Calculated properties

With LAK on r2SCAN geometries, we obtain for a Zn atom (bonded to 3 O; to 4 O without the defect; 2.32 Å from the defect) at an O vacancy (charge 0; the missing O was bonded to 1 In, 1 Ga and 1 Zn; nearest metals In at 1.4 Å, Ga at 1.6 Å, Zn at 2.3 Å, Zn at 2.8 Å and Zn at 3.0 Å) in non-crystalline InGaZnO4 (remark: such values missed their lab check; a learned potential made the glass) a quadrupole coupling C_Q of ⁶⁷Zn of 50.7 MHz.
With scalar-relativistic r2SCAN, we obtain for an isolated pair of neutral V and As atoms (lowest electronic state found, classical scattering by the repulsive part of the potential, by centre-of-mass energy) (remark: not checked against measurements) a momentum-transfer cross section (at 100 eV) of 3.75 Å², a momentum-transfer cross section (at 300 eV) of 2.29 Å², a momentum-transfer cross section (at 1000 eV) of 1.16 Å² and a momentum-transfer cross section (at 3000 eV) of 0.583 Å².
With ωB97M-V with measured sublimation enthalpies, we obtain for the reaction Rh(CH2CHCH2)3(g) + 21/2 H2(g) → Rh(s) + 9 CH4(g) (remark: this method missed its lab check) a reaction enthalpy at 298 K of -10.42 eV.
With rev-vdW-DF2//r2SCAN+rVV10, we obtain for the reaction N-H* + N-GaMe2* → (N)2GaMe* + CH4 (later ligand exchange; following N-H* + GaMe3 → N-GaMe2* + CH4; the grafted Ga is bonded to one N and one NH2 of the surface) on GaN(10-10) fully covered by NH2 on the top Ga sites and H on the top N sites, one per site (0.99 nm² slab cell) (remark: r2SCAN+rVV10 missed its lab check on barriers; a lower path may exist; other bonds change too) a reverse barrier (from the adsorbed products) of 1.25 eV.
With DFT-LDA, we obtain for polar orthorhombic (Pca21) Hf0.5Zr0.5O2 with Be on 3.12% of the cation sites and compensating vacancies on 1.56% of the O sites (zero external stress, single Zr16Hf15BeO63 SQS cell, concerted ferroelectric switching by O migration across the cation layers via Pbcm) (remark: the same calculation in r2SCAN+rVV10 missed its lab check; real films switch at far lower fields) an intrinsic coercive field from the path's steepest slope (forward) of 15.1 MV/cm and an intrinsic coercive field from the path's steepest slope (backward) of 15.2 MV/cm.
With ωB97M-V/SMD//B3LYP-D4, we obtain for the aqueous cleavage of the Si-N bond of Si(OH)3-NHSiH3 (a cluster model of silicon nitride) by water (helped by H3PO4) (3 further explicit waters, etchant at 1 mol/L, associative path) (remark: this method missed its lab check) an electronic energy of the reactant complex relative to the separated reactants of -53.4 kJ/mol, an electronic energy of the first transition state relative to the separated reactants (Si-O forms) of -36.1 kJ/mol, an electronic energy of the first intermediate relative to the separated reactants (adduct) of -53.3 kJ/mol, an electronic energy of the second transition state relative to the separated reactants (H transfer) of -47.1 kJ/mol, an electronic energy of the second intermediate relative to the separated reactants (adduct) of -57.8 kJ/mol and an electronic energy of the third transition state relative to the separated reactants (Si-N breaks) of -39.7 kJ/mol.
With transition-state theory on r2SCAN+rVV10, we obtain for the reaction O-H* + RuO4 → O-RuO3(OH)* at a full inhibitor layer of CF3COOH (bound by CF3COOH + OH* → C2O2F3* + H2O; 3.4 per nm²), less one molecule per cell, on amorphous SiO2 with 4.1 OH per nm² (1.45 nm² cell, gas at 10 Pa) (remark: not checked against measurements; one patch of a glass that a learned potential made; the product can fall back, so it assumes a further step that takes 1 s; the slab has a lower form; with estimated vibrations) a log10 of the net rate per site in s⁻¹, ignoring competing reactions (150 °C) of -20.1, a log10 of the net rate per site in s⁻¹, ignoring competing reactions (250 °C) of -18.6 and a log10 of the net rate per site in s⁻¹, ignoring competing reactions (350 °C) of -17.5.
With ωB97M-V//ωB97X-D3(BJ), we obtain for the gas-phase dissociative ionization e⁻ + SnH(NMe2) → SnH⁺ + NMe2 + 2 e⁻ (remark: not checked against measurements) a thermochemical threshold energy at 0 K of 9.91 eV.
With rev-vdW-DF2, we obtain for the Si-terminated PtSi(011) slab with one N atom substituted for Si in its uppermost atomic plane (shortest axis b, longest axis c, nitrogen relaxes out of the lattice site) (remark: this method missed its lab check on pure metals; reference state: a whole plane shifted sideways, so it may depend on the slab's size) a segregation energy (from the like site 5.1 Å deep, negative if this site is favored) of -0.49 eV.
Calculations on the elementary step Mo(PF2)2(PF3)2* + * → Mo(PF2)(PF3)2* + PF2* on Mo(110) with harmonic transition-state theory on r2SCAN+rVV10//rev-vdW-DF2 (remark: the same calculation in rev-vdW-DF2 missed its lab check on barriers; an earlier saddle may be higher) yield a log10 of the forward rate constant in s⁻¹ (200 °C) of 6.2, a log10 of the forward rate constant in s⁻¹ (300 °C) of 7.3, a log10 of the forward rate constant in s⁻¹ (400 °C) of 8.1 and a log10 of the backward rate constant in s⁻¹ (300 °C, per site at unit coverages) of 8.0.
Calculations on the gas-phase dissociative ionization e⁻ + Me2SO2 → CH3SO2CH2 + H⁺ + 2 e⁻ (parent molecule: dimethyl sulfone) with r2SCAN-D4//ωB97X-D3(BJ) (remark: not checked against measurements) yield a thermochemical threshold energy at 0 K of 17.82 eV.
Calculations on the aqueous cleavage of the Si-N bond of Si(OH)2-NH in the ring Si(OH)2NH(SiH2NH)3 (a cluster model of silicon nitride) by F⁻ (3 further explicit waters, etchant at 1 mol/L, associative path) with LC-ωPBE-D3(BJ)/SMD//B3LYP-D4 (remark: this method missed its lab check; ωB97M-V's Si-N barriers are far below those from measured etch rates) yield a Gibbs energy barrier at 25 °C (largest rise from the reactants or any minimum reached first) of 82.6 kJ/mol and a log10 of the Eyring rate per bond in s⁻¹ (25 °C, 1 mol/L of etchant) of -1.7.
With r2SCAN+rVV10, we obtain for the reaction Al-O + NH3 → Al-NH2 + H-O of one molecule with one Al-O bond in amorphous Al2O3 (at one 1.83 Å bond picked for a low transition state, with the attacked Al bonded to 5 O, and the leaving O to 3 Al at angles of 118° and 148° to the bond, with the molecule beside it, before it reacts) (remark: a learned potential made the glass; other bonds change too) a distance from the attacked Al to the leaving O of 3.07 Å, a distance from the attacked Al to the molecule's N of 1.93 Å, a distance from the molecule's N to the transferred H of 1.02 Å and a distance from the leaving O to the transferred H of 2.13 Å.
With DFT (r2SCAN), we obtain for a Zn atom (bonded to 4 O; 2.42 Å from the defect) at interstitial H (charge -1; as H on metal; nearest metals In at 1.9 Å, Zn at 1.9 Å, Zn at 2.4 Å, In at 2.5 Å and Ga at 3.2 Å) in amorphous In-Ga-Zn-O (In:Ga:Zn = 5:1:6) (remark: not checked against measurements; a learned potential made the glass; usually not the lowest form at this charge; without the cell's charged background, about 0.2 eV higher per unit of positive charge; with the core hole its sign may differ) an initial-state Zn 1s binding-energy shift (relative to its element's mean in the defect-free film) of 0.01 eV and an initial-state Zn 1s binding-energy shift (relative to the same atom without the defect) of 0.01 eV.
With TASK on r2SCAN geometries, we obtain for diamond-structure Ge (Fd-3m) in which Ga replaces 0.781% of the atoms (N_Ga = 3.4×10²⁰ cm⁻³) (non-SOC calculation, ordered array of neutral impurities, host at its undoped r2SCAN lattice constants, conduction band edge defined at L) (remark: not checked against measurements) a number of free holes per dopant of 1.
Calculations on tungsten diffusion via vacancies in pentatitanium trisilicide (Ti5Si3) (P63/mcm) (substituting for Ti, as a complex with a vacant Ti site) with DFT (r2SCAN) (remark: not checked against measurements) yield a solute-vacancy binding energy (positive if they attract) of 0.05 eV.